Computed values

Task: estimate the r2SCAN+rVV10 result for monoclinic Br6HgK2Tl2 (space group C2/m, no. 12).
Answer: V/N 35 Å3/atom

Q: What does r2SCAN+rVV10 shifted to the HSE06 gap give for monoclinic K3NdP2S8 (space group P2_1/c, no. 14)?
A: The long-wavelength refractive index is 2.09, the clamped-ion dielectric permittivity ε(∞) is 4.37, the refractive index at 589 nm is 2.17, the zero-frequency electronic birefringence Δn(0) is 0.021, the Δn(589 nm) is 0.031 and the Abbe's number is 20.

Q: What does r2SCAN+U give for MnCrO4 (space group Cmcm)?
A: The magnetic moment per atom is 0.8 μ_B/atom.
Experimentally, Mn0.5Cr0.5O2 (alloy, orthorhombically distorted rutile, CaCl2 type, Pnnm) has a saturation moment per atom of 0.107 μB.

Task: estimate the r2SCAN result for monoclinic FeMnP2 (space group P2_1/m, no. 11).
Answer: theoretical electronic band gap 0.0 eV

Task: estimate the r2SCAN+rVV10 result for CsAgPdCl6 (space group P312).
Answer: VB1–VB2 splitting 0.00 eV

Task: estimate the r2SCAN+rVV10 shifted to the HSE06 gap result for tetragonal H10O8S (space group P-42_1c, no. 114).
Answer: direct-transition absorption onset at α = 1 × 10⁴ cm⁻¹ 8.72 eV, theoretical absorption onset energy minus bandgap 1.20 eV, direct-transition absorption onset at α = 10 × 10⁴ cm⁻¹ 9.48 eV, direct optical absorption coefficient α at λ = 589 nm 0.00 per μm and photovoltaic efficiency limit of a 0.5 μm film from direct optical transitions 0.0 %

Task: estimate the r2SCAN result for tetragonal CuGa4La2Rh3 (space group P-4m2, no. 115).
Answer: Cu NQCC (absolute value) 19.3 MHz and highest zero-field quadrupole resonance frequency of the Cu nuclei 9.64 MHz

Q: What does r2SCAN give for Hf3Pd2PtAl3 (space group P-6)?
A: The reflectance at a wavelength of 450 nm is 54 %, the reflectance at a wavelength of 550 nm is 56 %, the reflectance at a wavelength of 633 nm is 55 % and the reflectance at a wavelength of 650 nm is 55 %.

Q: What does r2SCAN give for orthorhombic In2NiYb (space group Cmcm, no. 63)?
A: The real part of the dielectric function at 633 nm is 2.4 and the imaginary relative permittivity (2nk) at 633 nm is 18.

Q: What does r2SCAN give for monoclinic Au4La3Pd2 (space group C2/m, no. 12)?
A: The elastic stiffness C11 is 82.9 GPa, the elastic stiffness C12 is 83.3 GPa, the elastic stiffness C13 is 71.4 GPa, the elastic stiffness C22 is 122 GPa, the elastic stiffness C23 is 78.8 GPa and the elastic stiffness C33 is 83.6 GPa.

Q: What does r2SCAN give for ZrGaSb (space group Fdd2)?
A: The Sb 5s orbital occupancy per atom is 1.5, the DOS-weighted average of E − EF over occupied Sb 5s states is -9.56 eV, the Sb 5p orbital occupancy per atom is 3.2 and the DOS-weighted average of E − EF over occupied Sb 5p states is -3.42 eV.

Task: estimate the r2SCAN result for tin-119 Mössbauer spectra of orthorhombic CaIn3Sn (space group Cmcm, no. 63).
Answer: Sn Mössbauer shift δ (w.r.t. CaSnO3 or SnO2) 2.23 mm/s, quadrupole splitting ΔEQ of Sn 0.59 mm/s, principal EFG component Vzz at the Sn site -7.07 ×10²¹ V/m² and asymmetry parameter of the electric field gradient at Sn 0.05

Q: What does r2SCAN give for orthorhombic H2O6STh (space group Pnma, no. 62)?
A: The S 3p orbital occupancy per atom is 1.2, the occupied S 3p band center relative to the valence band maximum is -6.12 eV, the O 2p orbital occupancy per atom is 4.8 and the occupied O 2p band center relative to the valence band maximum is -2.48 eV.

Task: estimate the r2SCAN+rVV10 result for monoclinic BaPdSe3Y (space group P2_1/m, no. 11).
Answer: spectral width of the hyperbolic regime 0.35 eV and average imaginary part of the interband relative permittivity (800–2500 nm) 2.6

Q: What does r2SCAN+rVV10 give for triclinic AuCl6InK2 (space group P1, no. 1)?
A: The closest Au–Cl contact distance is 2.28 angstrom, the closest In–Cl contact distance is 2.45 angstrom and the closest K–Cl contact distance is 3.09 angstrom.

Task: estimate the r2SCAN result for BaPt2BiAs (space group P21/m).
Answer: DOS at EF 0.67 per eV per atom